Computed values

Crystal & Symmetry & Case & Method & Remark & Result \\
\hline
ZrNbMn$_4$(10-10) slab & P-3m1 & thickness t = 12.5 Å & HSE & doubtful: it includes the strain energy of another functional's geometry & surface energy γ 2.07 J/m^2 \\
Cu$_2$HgSiS$_2$Se$_2$ & C2 & B atom occupying a Si lattice site (B$_{\mathrm{Si}}$), 1 out of 4 & LDA & doubtful: it includes the strain energy of another functional's geometry & energy of substitution 1.07 eV \\
MnFe$_3$Se$_4$ & P-42m & In atom occupying a Mn lattice site (In$_{\mathrm{Mn}}$), 1 out of 4 & GGA-PBEsol & - & N(E) within ~0.4 eV of E$_F$ 0.917 states/eV per atom; spin polarization near E$_F$ -26.06 %; net μ$_{spin}$ per cell 3.384 μ_B; maximum atom-resolved spin moment 2.557 μ_B \\
TiPd$_{12}$Sn$_3$ & P4/mmm & neutral Pd on the Sn site (Pd$_{\mathrm{Sn}}$) (site 2 of 2), 32-atom cell, chemical potentials of the pure elements & SevenNet-0 (machine-learned potential) & - & E$_{form}$ 1.68 eV \\
Ag$_2$GaAl$_6$ & C2/m & neutral C interstitial (C$_{\mathrm{i}}$), supercell size: 27 atoms & r²SCAN+SOC & - & N(E) within ~0.4 eV of E$_F$ 0.339 states/eV per atom \\
MoCoNi(11-20) slab & P3m1 & thickness t = 6.5 Å & vdW-DF-cx & - & N(E) within ~0.2 eV of E$_F$ 1.397 states/eV per atom; spin polarization near E$_F$ -11.00 %; maximum atom-resolved spin moment 1.112 μ_B \\
BaAg$_2$GeSe$_4$ & I222 & As atom occupying a Se lattice site (As$_{\mathrm{Se}}$), 1 out of 16 & PET-MAD-S 1.6 (machine-learned potential) & - & energy of substitution 1.35 eV \\
InGaS2 & P63mc & neutral Ga vacancy, 32-atom cell & HSEsol & doubtful & computed largest E$_g$ near the Fermi energy 0.881 eV; net μ$_{spin}$ per cell 0.500 μ_B; maximum atom-resolved spin moment 0.038 μ_B \\